Simulation summary

Measurements on Cr8O21 (P-1) find a formation enthalpy of -4743.6 kJ/mol, or -1.6953 eV/atom (298 K). Calculations on triclinic Cr8O21 (P-1, #2) with r²SCAN yield a formation energy of -1.82 eV per atom. With r²SCAN, we obtain for the (11-4) surface of AgOF (P-1) a surface energy of 0.24 J/m².